Computed values

According to optB88-vdW, SnSi5 (space group Pm) (remark: doubtful: it includes the strain energy of another functional's geometry) has a formation energy per atom of 0.1 eV atom⁻¹.